Computed values

Task: estimate the RPBE result for a (001)-oriented surface of Ge-I (8.6 Å film, hydrogen-capped).
Answer: valence band maximum below the vacuum level 4.77 eV